First-principles data

Compound, Symmetry, System, measured, Method, Remark, Surface energy σ [J/m^2]
Au3Ga(NO2)4(NO3)16, #2, (010) facet, -, r²SCAN+rVV10, -, 0.24
copper(II) hexafluorotitanate (CuTiF6), #2, (010) facet, -, r²SCAN+U+rVV10, -, 0.33
Ca3Ni4Ge4, #217, "(411) facet, spin polarization neglected", -, r²SCAN, -, 1.22
BaPd3Cu2, P6/mmm, (21-30) surface, -, PBEsol, -, 1.32
Cu2MgIn2S5, #8, (100) facet, -, r²SCAN, may be polar, 0.67
Tb2Pt9Ge3, C2/c, (021) surface, -, r²SCAN, -, 1.51
zirconium diarsenide (ZrAs2), #62, (101) facet, -, r²SCAN, -, 1.09
Fe3Al2Ge, P-3m1, "(10-10) surface, no spin", -, r²SCAN+rVV10, -, 2.91
FePt2, #139, (103) facet, -, r²SCAN, -, 1.84
La12Ga20O47Te, #1, (1-10) facet, -, r²SCAN, -, 1.08
Nb3SnH, #40, (013) facet, -, r²SCAN, -, 2.08
KMg2Cd2As3, #166, (0001) facet, -, r²SCAN, -, 0.42
orthorhombic Ba2SiO4, Pnma, (210) surface, -, r²SCAN, -, 0.81
Ca2Mg12Pt7, #174, (12-30) facet, -, r²SCAN, -, 1.03
Mn2Fe3Ge, P63/mmc, (11-22) surface, -, r²SCAN, -, 1.79
LaNiGa, #14, "(011) facet, spin polarization neglected", -, r²SCAN, -, 1.16
La3AlS6, #36, (110) facet, -, r²SCAN, -, 0.57
NaCuTe2, #14, (10-2) facet, -, r²SCAN, -, 0.23
Ir2BeAl, #225, (110) facet, -, r²SCAN, -, 2.66
BaNi2Al5, #71, "(011) facet, spin polarization neglected", -, r²SCAN, -, 1.27
titanium monosulfide (TiS), #187, (11-20) facet, -, r²SCAN+rVV10, -, 2.05
GaHf3N2, P63/mmc, (10-12) surface, -, r²SCAN+rVV10, -, 2.25
AcCu2Zn9, #141, (112) facet, -, r²SCAN, -, 1.36
Pd9Si2, Pnma, (011) surface, -, r²SCAN, -, 1.61
Be8Sn7SiAs16, I-4, (213) surface, -, r²SCAN, -, 0.94
Hf4ON, #10, (111) facet, -, r²SCAN+rVV10, -, 2.23
TiNb4C4, #12, (201) facet, -, r²SCAN, -, 2.32
HfWO4, #13, (111) facet, -, r²SCAN, perhaps lowered by a distortion, 0.75
Er5Si3, #193, (10-10) facet, -, r²SCAN, -, 1.47
GdAgGe, P-62m, (11-21) surface, -, r²SCAN, -, 1.18
moganite (SiO2), C2/c, (31-1) surface, SiO2 (phase not stated): mean surface energy 0.3 J/m², r²SCAN+rVV10, -, 2.08
LaZnGa, P63/mmc, (10-12) surface, -, r²SCAN, -, 0.84